Calculated properties

With rev-vdW-DF2, we obtain for the reaction Mo((CH3)3CN)2Cl2* + AlH2* → Mo((CH3)3CN)2Cl* + AlH2Cl* on Mo(110) (remark: this method puts whole depositions too far uphill) a ΔEr (each adsorbed species calculated separately) of 0.06 eV. With r2SCAN+rVV10//rev-vdW-DF2, we obtain for RuH(PF2)2* dissociation into RuH(PF2)* and PF2* on Ru(0001) (remark: this method puts whole depositions too far uphill) a ΔEr (each adsorbed species calculated separately) of -0.07 eV.